First-principles data

Fe2S3 (R-3c), (0001) surface, 11.7 Å film by r2SCAN (remark: doubtful: it includes the strain energy of another functional's geometry) => specific surface energy 1.33 J/m²
(11-20) ordered Mg0.5Zn0.5O surface (R3m, rhombohedral), 6.5 Å thick by rigid-ion Morse (force field) => specific surface energy 1.28 J/m²
(100) B11 AgTi surface (P4/nmm, tetragonal), 10.1 Å thick by PET-OMat-S (machine-learned potential) => specific surface energy 1.53 J/m²
(11-20) ZnMgSSe surface (P3m1, trigonal), 6.0 Å thick by PBEsol => specific surface energy 0.49 J/m²
(11-20) ordered Cs0.5K0.5Br surface (R-3m, rhombohedral), 5.0 Å thick by SCAN (remark: doubtful: it includes the strain energy of another functional's geometry) => specific surface energy 0.18 J/m²
corundum-type In2O3 (R-3c), (10-11) surface, 4.6 Å film by PBE => specific surface energy 1.03 J/m²
(11-20) BiInAg2Li4 surface (R3m, rhombohedral), 11.6 Å thick by r²SCAN+SOC (remark: doubtful: it includes the strain energy of another functional's geometry) => specific surface energy 0.64 J/m²
YScInN3 (I4mm), (110) surface, 9.4 Å film by r2SCAN => specific surface energy 1.00 J/m²
(100) ThSbTe surface (P4/nmm, tetragonal), 10.9 Å thick by PET-OMat-S (machine-learned potential) => specific surface energy 0.72 J/m²
(11-20) ordered Ta0.5Nb0.5C surface (R-3m, rhombohedral), 4.7 Å thick by LDA => specific surface energy 3.85 J/m²
CuInF4 (C2/m), (100) surface, 6.9 Å film by PET-MAD-S 1.6 (machine-learned potential) => specific surface energy 0.95 J/m²
(10-10) B4 magnesium monoxide surface, 5.7 Å thick by LAK (remark: doubtful: it includes the strain energy of another functional's geometry) => specific surface energy 1.47 J/m²; vs measured: MgO (Fm-3m): mean surface energy = 1 J/m² (298 K, in vacuum or inert gas)
InGa2SbAs2 (P3m1), (11-20) surface, 4.3 Å film by LDA (remark: doubtful: it includes the strain energy of another functional's geometry) => specific surface energy 0.55 J/m²
(010) Cu5Ni surface (C2/m, monoclinic), 3.6 Å thick by r2SCAN (remark: doubtful: it includes the strain energy of another functional's geometry) => specific surface energy 1.85 J/m²
(11-20) ordered AlAs0.25Sb0.75 surface (R3m, rhombohedral), 8.5 Å thick by PET-OMAD-S (machine-learned potential) => specific surface energy 0.59 J/m²
LaYO3 (lanthanum yttriate) (R32, rhombohedral), (10-10) facet, 3.5 Å thick by WC (remark: doubtful: it includes the strain energy of another functional's geometry) => specific surface energy 0.78 J/m²
(11-20) MoVN2 surface (P-6m2, hexagonal), 8.5 Å thick by PET-OMAD-S (machine-learned potential) => specific surface energy 2.16 J/m²
(110) Ni2CoFe2 surface (I4mm, tetragonal), 5.2 Å thick by PBEsol => specific surface energy 2.76 J/m²
(010) ZrGa2-type Al2Ti surface, 12.1 Å thick by MACE-MPA-0 (machine-learned potential) => specific surface energy 1.68 J/m²
PtNiAl2 (Pmn21), (100) surface, 8.3 Å film by PET-OMat-S (machine-learned potential) => specific surface energy 1.57 J/m²
(100) ordered Hf0.5Zr0.5S2 surface (I-4m2, tetragonal), 7.6 Å thick by SCAN (remark: doubtful: it includes the strain energy of another functional's geometry) => specific surface energy 0.45 J/m²
(11-20) hexagonal titanium diboride surface, 9.1 Å thick by r2SCAN => specific surface energy 4.19 J/m²
W3GeSi5 (Fmm2), (010) surface, 13.7 Å film by LDA (remark: doubtful: it includes the strain energy of another functional's geometry) => specific surface energy 2.77 J/m²
(11-20) Al2GaSb3 surface (P3m1, trigonal), 4.3 Å thick by r2SCAN => specific surface energy 0.51 J/m²
(110) NiIrSi2 surface (Pmc2_1, orthorhombic), 8.7 Å thick by SevenNet-0 (machine-learned potential) => specific surface energy 0.98 J/m²
(010) Al3CuNiCo surface (Amm2, orthorhombic), 4.1 Å thick by vdW-DF-cx (remark: doubtful: it includes the strain energy of another functional's geometry) => specific surface energy 1.99 J/m²
ZrTiO4 (I-4m2), (100) surface, 5.8 Å film by LDA => specific surface energy 0.98 J/m²
(100) CrB-type strontium monosilicide surface (Cmcm, orthorhombic), 7.2 Å thick by PBE+D3(BJ) => specific surface energy 1.15 J/m²
orthorhombic tridymite (silicon(IV) oxide) (C222_1, orthorhombic), (110) facet, 13.1 Å thick by PET-OMat-S (machine-learned potential) => specific surface energy 1.76 J/m²; vs measured: SiO2 (amorphous, fused silica): mean surface energy = 0.3 J/m² (approximate, solid-vapour)
(10-10) wurtzite aluminium antimonide surface, 15.0 Å thick by AM05 (remark: doubtful: it includes the strain energy of another functional's geometry) => specific surface energy 0.53 J/m²
(010) Na2KCl3 surface (Immm, orthorhombic), 14.8 Å thick by WC => specific surface energy 0.16 J/m²
(100) Cu3InO2 surface (P2, monoclinic), 13.7 Å thick by PBE+U (remark: doubtful: it includes the strain energy of another functional's geometry) => specific surface energy 0.49 J/m²